DFT results

LaCd$_3$C$_2$N$_4$F$_5$ (Cm, no. 8) | hybrid DFT (HSE06) | computed band gap: 3.55 eV